aminated monoclinic HfO2(001) with 3.8 × 10¹⁴ cm⁻² bridging NH2 and 3.8 × 10¹⁴ cm⁻² bridging OH, reaction O-H* + HfCl4 → O-HfCl3* + HCl at a full inhibitor layer of butanethiol (bound by BuSH + NH2* → C4H9S* + NH3; 3.8 per nm²), at a gas pressure of 10 Pa, in a 1.06 nm² simulation cell / transition-state theory on ωB97M-V//r²SCAN+rVV10 (remark: not checked against measurements; from a constrained structure, not a true saddle; the slab has a lower form; the top is only an upper limit; the top may be a constrained point on the way into the layer; with estimated vibrations) / log10 of the forward rate constant from the adsorbed state (s⁻¹) at 250 °C 8.4 / log10 of the reaction probability per surface collision at 250 °C -5.3